Computed values

r2SCAN predicts that BiAg₂S₃ in P1̄, no. 2 has a shear modulus of 16.9 GPa, a modulus of elasticity of 44.8 GPa, a Poisson's coefficient ν of 0.32, a mass density of 6.78 g/cm3, a bulk modulus B of 38.0 GPa and a universal anisotropy index (5G_V/GR + KV/KR − 6) of 0.63. r2SCAN predicts that MnS2 in Pnnm has a CIE 1976 lightness of 73, an a* value of -4, a CIELAB yellow-blue coordinate b* of -1 and a colour coordinate C* (CIELAB) of 4. r2SCAN+U+rVV10 shifted to the HSE06 gap predicts that NiH₁₀P₄O₁₆ in P1̄, no. 2 has a n at 589 nm along the indicatrix axis 34° from the crystallographic c axis of 1.55, a refractive index at 589 nm for light polarized at 23° to b of 1.59 and a n (λ = 589 nm, E at 31° to a) of 1.61. r2SCAN gives PdPt6Sn in P4/mmm a bulk modulus B of 236 GPa.